Calculated properties

lanthanum indium telluride La3InTe6 in Pnnm, (110)-oriented surface / r²SCAN / γ_surf: 0.47 J/m2
1H-CaAlSi in P-6m2, NM calculation / r²SCAN / atomic volume: 22.3 Å³ per atom